hexagonal La2O3 (P-3m1, no. 164), Ni interstitial (Ni_{i}) by G0W0 from r2SCAN + r2SCAN relaxation energies (remark: a lower state may be missing; less sure for a partly filled d or f shell; r2SCAN misplaces the host's 4f levels; an unsure finite-size correction; the carriers may be the host's own; a charge may not be stable; the host's gap may be too narrow; not converged with the cell's size; not checked against measurements) → (4+/3+) transition level above the valence band 0.75 eV
F adsorbed on clean Al(110), coverage 6.7 nm⁻², 0.90 nm² supercell by r2SCAN+rVV10 (remark: a rebuilt layer, which a real surface needn't reach) → mean QTAIM (Bader) atomic charge of added F bonded to 2 Al -0.95 e, mean bonded F-Al interatomic distance, added F attached to 2 Al 1.830 Å
reaction Mo(OH)Cl3* + H* → MoCl3* + H2O* on the Mo(110) surface by rev-vdW-DF2 (remark: this method missed its lab check; only an estimate, as no saddle converged; further bonds break past the saddle; the top lies below the separated reactants or products) → reaction barrier referenced to the separately adsorbed reactants 1.77 eV
a-InGaZnO4 at a low density of 5.53 g/cm³, Ga atom (neighbours O at 1.80, 1.81 and 1.85 Å; nearest metal In at 3.01 Å; 1.34 Å from the defect) at an O vacancy (charge +1; the missing O was bonded to 2 In and 1 Ga; nearest metals Ga at 1.3 Å, In at 1.9 Å, In at 2.7 Å, Ga at 3.3 Å and Zn at 3.6 Å) by r2SCAN (remark: a learned potential made the glass; this form is never the stable one in HSE06) → integrated s spin density within the atom's PAW sphere 0.045 electrons, on-site p spin magnetisation within the PAW radius 0.073 electrons, spin-up minus spin-down d occupation in the atom's PAW sphere 0.014 electrons